First-principles data

corundum (alumina), magnesium–magnesium complex (Mg_Al–Mg_Al), charge -1, spin 1/2, about C1 symmetry, nucleus: Al with 6 O at 1.83 to 2.01 Å, 1.83 Å from the atom with the most spin; PBEsol on HSE06 geometries (remark: the isotropic part lacks core polarization); ²⁷Al isotropic hyperfine coupling constant: -17.8 MHz; b(²⁷Al) = (A_∥ − A_iso)/2: 0.59 MHz
wurtzite AlN (P63mc), Na on Al's site, charge +2, spin 1, about C3v symmetry, nucleus: Al with 4 N at 1.87 to 1.91 Å, 3.25 Å from the atom with the most spin, mean of 3 alike; r2SCAN on HSE06 geometries (remark: the ground state is unsure; may be spin-contaminated; the isotropic part lacks core polarization); ²⁷Al isotropic hyperfine coupling constant: 13.3 MHz; b(²⁷Al) = (A_∥ − A_iso)/2: 0.48 MHz